With PET-MAD-S 1.6 (machine-learned potential), we obtain for Al7P2As3Sb2 [Cm, no. 8] a formation energy of -0.51 eV atom⁻¹.
With LAK, we obtain for NaCsFrSb [P-3m1, no. 164] (remark: doubtful: it includes the strain energy of another functional's geometry) a formation energy of -0.46 eV atom⁻¹.
With MACE-MPA-0 (machine-learned potential), we obtain for AgLaSrS2Se [Cmcm, no. 63] a formation energy of -1.62 eV atom⁻¹.
Calculations on CO2 [Cc, no. 9] with DFT-PBEsol yield a formation energy of -0.96 eV atom⁻¹.
With r2SCAN+D3(BJ), we obtain for Ge3S2Se2Te2 [P3m1, no. 156] a formation energy of -0.09 eV atom⁻¹.
Calculations on Hg3ZnSTe3 [R3m] with DFT-HSE06 yield a formation energy of -0.35 eV atom⁻¹.
Calculations on ScPt2Au [P4/mmm] with RPA@r2SCAN yield a formation energy of -0.94 eV atom⁻¹.
With DFT-r2SCAN, we obtain for Cd2GeS4 [I-42m] a formation energy of -0.64 eV atom⁻¹.
With SevenNet-0 (machine-learned potential), we obtain for ordered Hf0.5Zr0.5O2 [Pc, no. 7] a formation energy of -3.46 eV atom⁻¹.
With N12, we obtain for CdAc2O4 [I4/mmm] a formation energy of -2.43 eV atom⁻¹.
With DFT-PBEsol, we obtain for Ga2Sc2YN5 [I4/mmm, no. 139] a formation energy of -1.14 eV atom⁻¹.
Calculations on Ta2TiGe2 [P4/mbm, no. 127] with TM (remark: doubtful: it includes the strain energy of another functional's geometry) yield a formation energy of -0.57 eV atom⁻¹.
With AM05, we obtain for ordered InAu2Sb0.5P0.5 [I4/mmm, no. 139] a formation energy of 0.12 eV atom⁻¹.
Calculations on Cs2TcF6 [P-3m1] with PET-MAD-S 1.6 (machine-learned potential) yield a formation energy of -2.67 eV atom⁻¹.
Calculations on Au5MgP [P4/mmm, no. 123] with LAK (remark: doubtful: it includes the strain energy of another functional's geometry) yield a formation energy of -0.02 eV atom⁻¹.
Calculations on Hf3Y2N4 [P-3m1, no. 164] with DFT-PBEsol yield a formation energy of -1.72 eV atom⁻¹.
With DFT-r2SCAN, we obtain for CoAlRu [Pmm2, no. 25] (remark: not the ground state) a formation energy of -0.33 eV atom⁻¹.
Calculations on Pb3PdPt2LaCa2 [Amm2, no. 38] with DFT-PBEsol yield a formation energy of -0.74 eV atom⁻¹.
With DFT-HSE06, we obtain for Cu4ZrCd [F-43m, no. 216] (remark: doubtful: it includes the strain energy of another functional's geometry) a formation energy of -0.14 eV atom⁻¹.
Calculations on Sm2O2Se [P-3m1] with DFT-r2SCAN (remark: doubtful: it includes the strain energy of another functional's geometry) yield a formation energy of -3.11 eV atom⁻¹.
With PET-MAD-S 1.6 (machine-learned potential), we obtain for Zr2Sn [P4/nmm] a formation energy of -0.55 eV atom⁻¹.
With DFT (LDA), we obtain for TlAg2LiSe2 [P-3m1, no. 164] a formation energy of -0.35 eV atom⁻¹.
Calculations on Lu6O6SeS2 [P-31m, no. 162] with r2SCAN-L yield a formation energy of -3.32 eV atom⁻¹.
Calculations on SnTiPb2O6 [Fm-3m, no. 225] with DFT-r2SCAN yield a formation energy of -2.04 eV atom⁻¹.
With rev-vdW-DF2, we obtain for AgS2TaO7 [Cmcm, no. 63] a formation energy of -1.66 eV atom⁻¹.
With DFT-r2SCAN, we obtain for MoLi2Cu2O4 [C2/m, no. 12] a formation energy of -1.32 eV atom⁻¹.
With DFT-HSE06, we obtain for SnSrS2 [Amm2, no. 38] (remark: doubtful: it includes the strain energy of another functional's geometry) a formation energy of -1.34 eV atom⁻¹.
Calculations on Ag5HF4 [R-3m, no. 166] with PET-MAD-S 1.6 (machine-learned potential) yield a formation energy of -0.91 eV atom⁻¹.
Calculations on Cs2TeCl4Br2 [I4/mmm, no. 139] with PET-OMAD-S (machine-learned potential) yield a formation energy of -1.32 eV atom⁻¹.
Calculations on MoHfBa2O6 [Fm-3m, no. 225] with DFT-r2SCAN (remark: doubtful: a missing or small moment may come from starting with too little spin, or none) yield a formation energy of -3.15 eV atom⁻¹.
Calculations on Ba2GeTe4 [P21/m] with DFT-r2SCAN yield a formation energy of -1.24 eV atom⁻¹.
With MS-B86bl, we obtain for PdTi2S6 [P-1, no. 2] (remark: doubtful: it includes the strain energy of another functional's geometry) a formation energy of -0.80 eV atom⁻¹.